{"formula": "(010) Tl5F3Br2 surface", "sg": "C2/m, no. 12", "case": "8.6 Å film", "xc": "PET-MAD-S 1.6 (machine-learned potential)", "E_surf [J/m^2]": 0.11}
{"formula": "(10-10) Hf6PtP2 surface", "sg": "P-62m, no. 189", "case": "6.3 Å film", "xc": "WC", "remark": "doubtful: it includes the strain energy of another functional's geometry", "E_surf [J/m^2]": 1.89}
{"formula": "(001) UPt surface", "sg": "Cmcm, no. 63", "case": "6.0 Å film", "xc": "LDA", "remark": "doubtful", "E_surf [J/m^2]": 1.85}
{"formula": "YAu2Al2", "sg": "I4/mmm", "case": "(100) surface, 6.1 Å film", "xc": "r2SCAN+D3(BJ)", "E_surf [J/m^2]": 1.70}
{"formula": "(100) Ta3Mo surface", "sg": "I4/mmm, no. 139", "case": "4.6 Å film", "xc": "PET-OMAD-S (machine-learned potential)", "E_surf [J/m^2]": 2.65}
{"formula": "(110) Ni4Si surface", "sg": "I4/m, no. 87", "case": "15.3 Å film", "xc": "PBEsol", "E_surf [J/m^2]": 2.78}
{"formula": "(001) ZrGe3 surface", "sg": "Cmcm, no. 63", "case": "7.6 Å film", "xc": "r2SCAN", "E_surf [J/m^2]": 0.98}
{"formula": "(10-10) SnHgS2 surface", "sg": "P-3m1, no. 164", "case": "12.6 Å film", "xc": "PBEsol", "E_surf [J/m^2]": 0.26}
{"formula": "(001) Au8Sn surface", "sg": "I4/mmm, no. 139", "case": "6.1 Å film", "xc": "HSE12", "remark": "doubtful: it includes the strain energy of another functional's geometry", "E_surf [J/m^2]": 0.89}
{"formula": "AgCu3Ni2Sn2", "sg": "R-3m", "case": "(11-20) surface, 6.4 Å film", "xc": "PBEsol", "E_surf [J/m^2]": 1.21}
{"formula": "(100) Al2MoO6 surface", "sg": "P42/mnm, no. 136", "case": "9.0 Å film", "xc": "HSE06", "E_surf [J/m^2]": 1.07}
{"formula": "(10-10) TiFeP surface", "sg": "P-62m, no. 189", "case": "5.1 Å film", "xc": "r2SCAN", "remark": "doubtful: the reference from which the result counts may be unsound", "E_surf [J/m^2]": 2.20}
{"formula": "(11-20) Y2PTe surface", "sg": "P63/mmc, no. 194", "case": "4.1 Å film", "xc": "PET-OMat-S (machine-learned potential)", "E_surf [J/m^2]": 0.86}
{"formula": "(110) HfPd2Cu surface", "sg": "P4/mmm, no. 123", "case": "4.7 Å film", "xc": "HSE06", "remark": "doubtful: it includes the strain energy of another functional's geometry", "E_surf [J/m^2]": 1.45}
{"formula": "ZrAuZn2", "sg": "Fm-3m", "case": "(110) surface, 9.0 Å film", "xc": "PBEsol", "E_surf [J/m^2]": 1.26}
{"formula": "(10-10) Ca4Pt3Ag surface", "sg": "R-3m, no. 166", "case": "4.3 Å film", "xc": "r2SCAN", "E_surf [J/m^2]": 0.90}
{"formula": "(100) VPd5Au2 surface", "sg": "I4/mmm, no. 139", "case": "7.9 Å film", "xc": "PBEsol", "E_surf [J/m^2]": 1.79}
{"formula": "(010) La8Al2Ge surface", "sg": "C2/m, no. 12", "case": "7.8 Å film", "xc": "HSE06", "remark": "doubtful: it includes the strain energy of another functional's geometry", "E_surf [J/m^2]": 0.83}
{"formula": "(100) CoNbGe2 surface", "sg": "P4/nmm, no. 129", "case": "3.7 Å film", "xc": "r2SCAN", "E_surf [J/m^2]": 1.66}
{"formula": "(110) ScAgZn2 surface", "sg": "F-43m, no. 216", "case": "4.5 Å film", "xc": "PBEsol", "E_surf [J/m^2]": 1.24}
{"formula": "Ni2Si (dinickel silicide)", "sg": "Pmmn, no. 59", "case": "(010) surface, 3.8 Å film", "xc": "MACE-MPA-0 (machine-learned potential)", "E_surf [J/m^2]": 2.06}
{"formula": "(100) ordered In0.4Ga0.2Al0.4As surface", "sg": "C2, no. 5", "case": "13.9 Å film", "xc": "optB88-vdW", "remark": "doubtful: it includes the strain energy of another functional's geometry", "E_surf [J/m^2]": 0.91}
{"formula": "(110) tetragonal rutile vanadium dioxide surface", "case": "12.8 Å film", "xc": "SevenNet-l3i5 (machine-learned potential)", "E_surf [J/m^2]": 0.55}
{"formula": "(110) BaCaZn surface", "sg": "P4/nmm, no. 129", "case": "10.9 Å film", "xc": "r2SCAN", "E_surf [J/m^2]": 0.45}
{"formula": "(001) Pt2Cu5 surface", "sg": "C2/c, no. 15", "case": "17.0 Å film", "xc": "HSE03", "remark": "doubtful: it includes the strain energy of another functional's geometry", "E_surf [J/m^2]": 1.80}
{"formula": "CsPbI3 (cesium lead iodide)", "sg": "Cmcm, no. 63", "case": "(100) surface, 9.4 Å film", "xc": "PET-OMat-S (machine-learned potential)", "E_surf [J/m^2]": 0.10}
{"formula": "(11-20) Hf2WTiC4 surface", "sg": "R3m, no. 160", "case": "6.3 Å film", "xc": "HSE12s", "remark": "doubtful: it includes the strain energy of another functional's geometry", "E_surf [J/m^2]": 3.47}
{"formula": "(100) SrMgGe surface", "sg": "Pnma, no. 62", "case": "15.5 Å film", "xc": "HSE06", "remark": "doubtful: it includes the strain energy of another functional's geometry", "E_surf [J/m^2]": 1.13}
{"formula": "(10-10) MnPdS2 surface", "sg": "R-3m, no. 166", "case": "5.4 Å film", "xc": "PBEsol", "E_surf [J/m^2]": 0.57}
{"formula": "(100) Ti2VO6 surface", "sg": "Pnnm, no. 58", "case": "9.3 Å film", "xc": "HSE06", "remark": "doubtful: the run may have ended in a false, metastable or unconverged electronic or spin state", "E_surf [J/m^2]": 0.97}
{"formula": "ZrAgAl", "sg": "Cmcm", "case": "(110) surface, 9.1 Å film", "xc": "EAM (force field)", "E_surf [J/m^2]": 1.42}
{"formula": "(110) ordered BaSe0.5Te0.5 surface", "sg": "P4/mmm, no. 123", "case": "10.1 Å film", "xc": "HSE06", "E_surf [J/m^2]": 0.26}